Calculated properties

Formula & System & Theory & Remark & Stable charge state across the 4H-SiC band gap [e] \\
\hline
near-interfacial C atom occupying one Si site in a stack of SiO$_{2}$ on the polar planes of 4H-SiC & 6.4 Å inside 4H-SiC from interface 2, SiO$_{2}$/4H-SiC on the (000-1) C face & HSE06 & one site in one model; shallow levels aren't counted & 0.00 \\